Simulation summary

With r2SCAN meta-GGA, we obtain for BrF$_{2}$GeNa (space group P2$_{1}$/m, monoclinic) (remark: doubtful) a directionally averaged hole effective mass (harmonic mean) of 1.536 m0. Calculations on a Mn atom occupying a Ti lattice site (site 1 of 2) in O$_{8}$SrTi$_{4}$ (space group R$\bar{3}$m, rhombohedral) (1 of 8 replaced) with r2SCAN meta-GGA yield an a-axis lattice constant of 5.973 Å, a unit-cell parameter c of 17.97 Å, a mean distance between the dopant and its 6 nearest neighbours of 2.126 Å and an atomic volume change ΔΩ/Ω$_{0}$ of 2.284 %.